First-principles data

CH3C(CH)NH adsorbed on Al/Ni-terminated NiAl(110) by rev-vdW-DF2 => N–H bond length in the adsorbate 1.02 Å
MoO2(HBr)(NH) adsorbed on Mo/N-terminated β-Mo2N(001) by rev-vdW-DF2 (remark: some starts fell apart, so it may be short-lived) => N–H bond length in the adsorbate 1.02 Å, longest intra-adsorbate Mo-O bond length 1.88 Å
Ti(NH2)I4 on N/Ti-terminated TiN(100) by rev-vdW-DF2 => N–H bond length in the adsorbate 1.03 Å